{"formula": "ScF3(110) grown on IrF3(10-14)", "xc": "r²SCAN+rVV10 with HSE06 band edges", "valence offset (film less substrate) [eV]": -4.15, "conduction offset (film less substrate) [eV]": 1.41}
{"formula": "Fm-3m CdF2(111) on Pbam Ca2SnO4(010)", "xc": "r²SCAN+rVV10 with HSE06 band edges", "valence offset (film less substrate) [eV]": -1.99, "conduction offset (film less substrate) [eV]": -1.24}